1. gas-phase EI fragmentation pathway ZrCl2(NH2) + e⁻ → [ZrCl2]⁺ + NH2 + 2e⁻: ωB97M-V//ωB97X-D3(BJ) (remark: not checked against measurements) thermochemical reaction threshold ΔE(0 K) 11.76 eV
2. gaseous HfClBr3⁻, doublet, anion of: tribromochlorohafnium: ωB97X-D3(BJ) Hirshfeld charge on Hf 0.30 e, Hirshfeld charge on Cl -0.32 e, per-atom Br Hirshfeld charge -0.33 e, Hirshfeld spin density on Hf 0.83, Hirshfeld spin density on Cl 0.04, integrated spin density on each Br atom (Hirshfeld partitioning) 0.04
3. neutral Ga–O bond hydrolysis in Ga(OH)2(H2O)–OGa(OH)2(H2O) (Ga2O3 cluster model) in water, extra explicit H2O: 3, medium: pure water, reaction: hydrolysis: r2SCAN-D4/SMD//B3LYP-D4 (remark: this method missed its lab check; the change with temperature is unreliable; the metal has fewer neighbors than in many solids, so may react far more easily than its film; the metal may hold too few waters; ωB97M-V's barriers on metals are below measured ones; forms with a further bridge, which can be much lower, were left out) decadic logarithm of the Eyring–Polanyi rate per bond in s⁻¹ at 80 °C in neat water 8.1, decadic logarithm of the Eyring–Polanyi rate per bond in s⁻¹ at 160 °C in neat water 7.8
4. 180° wall between polar domains on the (11-20) plane of wurtzite ZnS, armchair-type inversion domain boundary, (0001) biaxial strain -2%: r2SCAN+rVV10 average bond length of Zn in the domain interior 2.306 Å, Zn mean bond length (domain wall) 2.301 Å, average bond distance around Zn in the transition state of domain-wall migration 2.292 Å
5. supported Ta_3 cluster on bare InP(110), energetically lowest form found, including reactive binding to the surface: DFT-PBEsol (remark: the same calculation in r2SCAN+rVV10 missed its lab check; may include a change of the surface itself; an atom lies within the surface; it reacts with the surface, and a lower structure may well be missing) Eb/n relative to isolated adatoms (positive = attractive) 1.74 eV, formation energy per atom with respect to bulk metal 0.76 eV, average binding energy per atom of the supported cluster, free-atom reference (positive = bound) 8.17 eV
6. the gas-phase dissociation iBu⁻ → Me2C=CH2 + H⁻, parent molecule: isobutyl radical: ωB97M-V//ωB97X-D3(BJ) (remark: not checked against measurements) E_diss at 0 K 0.56 eV
7. α-Ga2O3 (R-3c), Fe on Ga's site, neutral, 5 unpaired electrons, 1e20 defects/cm³: HSE06 (partly with r2SCAN force constants) + T-matrix and Boltzmann transport (remark: the same calculation in r2SCAN missed its lab check; leaves out scattering by the defect's spin or reorientation) 300 K lattice thermal conductivity k⊥c 14.2 W/(m K), lattice thermal conductivity along the c axis at 300 K 15.6 W/(m K)
8. the gas-phase dissociation ScH(OMe)2 → Sc(OMe)2 + H: CCSD(T)//ωB97X-D3(BJ) (remark: not checked against measurements) bond strength (BDE, 0 K) 3.10 eV
9. GaN in the flat-layer P6_3/mmc-type hexagonal structure (planarity imposed), 8.33% of cation sites occupied by Lu, no applied stress, one SQS realization with cell contents Ga44Lu4N48: DFT-PBEsol (remark: not checked against measurements) cell parameter a 3.361 Å, unit-cell parameter c 4.694 Å
10. mono-H-terminated Si(111), one H per top-layer Si, etch step (*Si)3SiH + H2O(g) + H2O(g) → (*Si)2SiH(OH) + *SiH + H2O(g) (H2O breaking the Si-Si back bond, with a second H2O as the proton's relay), 1.15 nm² slab cell: HSE06-D3(BJ)//r2SCAN+rVV10 (remark: r2SCAN+rVV10 missed its lab check on barriers) intrinsic barrier from the adsorbed state 2.39 eV, ETS − E_separated reactants 1.93 eV, reverse barrier from the adsorbed products 2.07 eV
11. Cu in place of one Al atom 2.7 Å below the Al-terminated γ-TiAl(110) surface, indices of the four-atom cell: rev-vdW-DF2 (remark: this method missed its lab check on pure metals) Cu_Al defect formation energy with chemical potentials from solid Cu and solid Al 0.65 eV, impurity segregation energy, E(this site) − E(same site type 5.5 Å deep) -0.04 eV
12. elementary step *PF → *F + *P on the Si-terminated tetragonal MoSi2(112) surface: harmonic transition-state theory on optB88-vdW//rev-vdW-DF2 (remark: the same calculation in rev-vdW-DF2 missed its lab check on barriers; the surface itself rearranges) base-10 logarithm of the per-site reverse rate constant in s⁻¹ at 300 °C and unit coverages -6.7
13. bare Cu(111) versus amorphous SiO2 with 4.1 OH per nm², initial uptake of (cyclopentadienyl)tris(dimethylamido)hafnium after the inhibitor butylphosphonic acid (100 Pa; a full layer wherever it stays), precursor at 10 Pa: transition-state theory on optB88-vdW//r2SCAN+rVV10 (no better than guessing on published processes) (remark: r2SCAN+rVV10 missed its lab check on sticking probabilities; first steps on ideal surfaces, not a film's selectivity; one patch of a glass that a learned potential made; the limits are for a further step that takes 1 s or no time; the slab has a lower form; this approach missed its lab check on selectivity; uptake on Cu(111) is rough; uptake on SiO2 is rough) minimum log10 ratio of the uptake rate on Cu(111) to that on SiO2 at 150 °C -37.6, minimum log10 ratio of the uptake rate on Cu(111) to that on SiO2 at 250 °C -30.0, minimum log10 ratio of the uptake rate on Cu(111) to that on SiO2 at 350 °C -24.8, upper bound on log10 of the uptake-rate ratio, Cu(111) to SiO2, at 150 °C -2.5, upper bound on log10 of the uptake-rate ratio, Cu(111) to SiO2, at 250 °C -1.6, upper bound on log10 of the uptake-rate ratio, Cu(111) to SiO2, at 350 °C -0.9
14. Al-doped rutile TiO2 with 2 Al replacing Ti and 1 O vacancy per 16 formula units, coherent epitaxial (101) film on MoO2, most stable of the arrangements tested, P1 structure, in the ideal rutile frame: PBEsol on r2SCAN+rVV10 geometries (remark: not checked against measurements; the rutile cell can't hold a distortion that may lower it; for one orientation of the dopants) mean Al Born charge Z* parallel to a 3.81 e, average Born dynamical charge of Al along b 3.95 e, mean aluminum Born dynamical charge along c 3.57 e, mean Ti Born charge Z* parallel to a 4.79 e, average Born dynamical charge of Ti along b 5.07 e, mean titanium Born dynamical charge along c 6.86 e
15. wurtzite CdSe (P63mc), interstitial H: DD-RSH-CAM (remark: a charge may not be stable; a further charge may be stable; this method missed its lab check) q_max (stable charge states) 1 e, q_min (lowest stable charge state) -1 e
16. TS1 (Si(OSiH3)F2-OSiH3 + HF, Si–O cleavage, SiO2 cluster model, aq.), 4 further explicit waters, etchant at 1 mol/L, associative path; at this point: Si-F forms: ωB97M-V/SMD//B3LYP-D4 Si(central)–O(leaving) Wiberg index 0.75, IAO atomic charge at the Si centre 2.02 e, leaving-oxygen IAO charge -1.01 e, Wiberg bond order of the Si–F bond being formed 0.17
17. Sc at the Σ9 (221)[1-10] symmetric tilt grain boundary in fcc Cu, substituting on the most open Cu site, one solute atom per 0.77 nm²: DFT-r2SCAN (remark: this method missed its lab check) E_seg relative to a substitutional site in bulk Cu (negative if bound) -0.62 eV
18. wurtzite zinc oxide, F_O center, +1 charge state, 1 × 10²⁰ defects per cm³, excluding scattering by free carriers, isotropic average: HSE06 (partly with r2SCAN force constants) + T-matrix and Boltzmann transport (remark: the same calculation in r2SCAN missed its lab check on dopants that give free carriers) lattice thermal conductivity at 300 K with defect scattering from the mass difference only 54.1 W/(m K)
19. m-hafnium oxide, Au_Hf center, μ_tot(q = -2) = 1 μB, μ_tot(q = -3) = 0 μB: HISS (remark: it has rearranged away from the named sites; such values missed their lab check) relaxation energy in charge state -2, from the equilibrium geometry of charge state -3 2.38 eV, relaxation energy in charge state -3, from the equilibrium geometry of charge state -2 1.71 eV
20. ZrF4 (β polymorph), (-111) surface, reaction Zr* + F* + Si(CH3)3(OCH3)(g) → Zr(OCH3)* + SiF(CH3)3(g) at a top Zr atom (originally bonded to 6 F), 1.80 nm² slab cell: HSE06-D3(BJ)//r2SCAN+rVV10 (remark: not checked against measurements) energy of reaction for ligand uptake -0.46 eV
21. Y-for-Ga substitution at the (21-30) 180° domain wall of wurtzite-structure GaN, kinked IDB*, kink spacing 2½ cells, migrating by kink motion, charge state 0, one defect per 87 Å² of wall: r2SCAN+rVV10 (remark: not checked against measurements) energy barrier for the domain wall to step through the defect in the easier direction 0.837 eV, barrier to the wall stepping through the defect in the less favorable direction 0.852 eV, overall activation energy for the domain wall to cross the defect, easier direction 1.304 eV, overall activation energy for the domain wall to cross the defect, harder direction 1.388 eV, domain-wall motion barrier without the defect, for the same wall area 1.138 eV
22. Mo3Al (No. 223), Mo lattice sites left vacant at random, 16% of Mo sites, equivalent to 12.0 per 100 total lattice sites: DFT-PBEsol smallest nearest-neighbour separation between aluminum atoms 3.72 Å, smallest separation between any aluminum atom and its nearest molybdenum neighbour 2.57 Å, smallest nearest-neighbour separation between molybdenum atoms 2.28 Å
23. hydrolysis of the Si-Si bond in Si(OH)F2-SiH3 (a cluster model of silicon) in aqueous solution, associative reaction in pure water with 3 more waters included explicitly: LC-ωPBE-D3(BJ)/SMD//B3LYP-D4 (remark: this method missed its lab check) free energy of the pre-reaction complex with respect to the isolated reactants at 25 °C 12.9 kJ/mol, Gibbs free energy of the first transition state (Si-O bond formation and 2 H transfers) relative to the separated reactants at 25 °C 50.3 kJ/mol, relative Gibbs energy of the intermediate adduct (25 °C, separated reactants taken as zero) 33.3 kJ/mol, G_rel of TS2 (Si–Si scission + 3 H transfers, 25 °C, zero at isolated reactants) 109.0 kJ/mol, relative Gibbs energy of the post-reaction complex (25 °C, separated reactants as zero) -95.7 kJ/mol
24. O-vacancy defect in a-In-Ga-Zn-O of metal composition In:Ga:Zn = 5:1:6 (atomic), average over samples: HISS (remark: a learned potential made the glass; not checked against measurements; some of its traps are shallow in r2SCAN, and may ionise in a larger cell) +2/0 transition level depth below the conduction band edge, from the global-minimum site of each charge state -0.12 eV